Computed values

Q: What does DFT-PBEsol give for ScAl3N4 [Pm-3m] (remark: doubtful)?
A: The ΔH_mix relative to ScN (Fm-3m) and AlN (Fm-3m) is 165.7 meV atom⁻¹.

Q: What does DFT (r2SCAN) give for ScAlN2 [No. 123] (remark: doubtful: it includes the strain energy of another functional's geometry)?
A: The ΔH_mix relative to ScN (Fm-3m) and AlN (Fm-3m) is 219.4 meV atom⁻¹.